| Formula | Symmetry | Case | Theory | Remark | Result |
|---|---|---|---|---|---|
| Mn2Co2SiGe (11-20) surface | P-6m2, hexagonal | 6.0-Å-thick slab | DFT-LDA | - | calculated E_gap 0.00 eV |
| orthorhombic perovskite CaIrO3 (0 0 1) surface | - | 7.9-Å-thick slab | GGA-PBEsol | - | N(E) within ~0.2 eV of EF 0.758 states/eV per atom |
| Mg2ScSn3 (0 1 0) surface | Cmmm, orthorhombic | 7.1-Å-thick slab | GGA-PBEsol | - | specific surface energy 0.55 J m⁻² |
| InGaAlSb3 | Cm, monoclinic | neutral Ga-on-In antisite defect, 36-atom supercell, elemental reference states | GGA-PBEsol | - | E_f -0.05 eV |
| Ca6GaAl (1 0 0) surface | I4/mmm, tetragonal | 7.9-Å-thick slab | HISS | - | calculated E_gap 0.00 eV |
| LiScAs2O7 | C2 | neutral H interstitial, 33-atom cell, from the pure elements | r2SCAN meta-GGA | - | E_f 1.04 eV |
| BaCu2O2 | I4_1/amd, tetragonal | Cu-site Zn, on 1 of 12 sublattice sites | LDA+U | doubtful: the moment doesn't fit the electron count, so bands are partly filled on this k-mesh | cell spin magnetic moment 0.574 μ_B; largest atomic spin magnetic moment 0.125 μ_B |
| AuSn5P4 (1 0 0) surface | I4/mmm, tetragonal | 5.9-Å-thick slab | r2SCAN meta-GGA | doubtful: the cells may differ in a second way, such as a distortion that only some of them made, so their differences needn't come from the stated change | work function φ 4.65 eV |
| Ta16Cu2Au2AlGa3 | I422, tetragonal | - | GGA-PBEsol | - | volume 16.7 Å^3/atom |
| Ni5Cu (1 1 0) surface | P4/mmm, tetragonal | 6.9-Å-thick slab | r2SCAN+rVV10 | - | total magnetic moment per atom 0.63 μ_B/atom |
| MnPd6In | P4/mmm, tetragonal | - | r2SCAN meta-GGA | - | N(E) within ~0.4 eV of EF 0.738 states/eV per atom; spin polarization near the Fermi level -8.22 %; largest atomic spin magnetic moment 4.229 μ_B |
| Y4Cd2MgZnAs4O4 | I-42m | - | GGA-PBEsol | - | orientationally averaged effective hole mass (harmonic average) 0.378 m₀; modulus of rigidity (Hill average) 36.47 GPa; VRH Young's modulus 94.51 GPa; maximum phonon frequency at Γ (simulation cell) 538.8 cm⁻¹; alloy formation enthalpy from the P-4m2 parent compounds Y2CdZnAs2O2 and Y2CdMgAs2O2 1.998 meV per atom; polycrystalline Poisson's ratio ν (Hill average) 0.296 |
| CuGa2AsSe2 | Cmc21 | - | HSEsol | - | calculated E_gap 0.77 eV |
| Sr2PtIn6 | P-3m1, trigonal | - | HSE06 hybrid DFT | doubtful: it includes the strain energy of another functional's geometry | E_f -0.48 eV/atom |
| ZrAg2 | I4/mmm | (100) surface, 5.3 Å film | HSE06 hybrid DFT | - | calculated E_gap 0.00 eV |
| Y2Ni2Ga | Immm | (010) surface, 7.9 Å film | HSE06 hybrid DFT | doubtful: it includes the strain energy of another functional's geometry | specific surface energy 1.39 J m⁻² |